Calculated properties

When gaseous MnCp(CO)(N2) (name: carbonyl(cyclopentadienyl)(dinitrogen)manganese) is calculated with ωB97M-V//ωB97X-D3(BJ) (remark: the singlet is spin-contaminated, so the true gap may differ much; a ground state's spin is unsure), the E(singlet) − E(triplet) is 0.35 eV.
We ran ωB97M-V//ωB97X-D3(BJ) on gaseous VCp(OH)⁺ (triplet, cation of: (cyclopentadienyl)(hydroxo)vanadium) (remark: the singlet is spin-contaminated, so the true gap is probably about twice this) and found that its E(singlet) − E(triplet) is 0.40 eV.
When gaseous MoCl5(thf)⁻ (triplet, anion of: pentachloro(tetrahydrofuran)molybdenum) is calculated with r2SCAN-D4//ωB97X-D3(BJ) (remark: the singlet is spin-contaminated, so the true gap is probably about twice this), the E(singlet) − E(triplet) is 0.38 eV.